| Formula | Symmetry | System | Theory | Volume per atom [Å3/atom] |
|---|---|---|---|---|
| Hf2ZrAl | Pmm2, orthorhombic | biaxial ε∥ = -1.6%, (010) plane | DFT-PBEsol | 19.9 |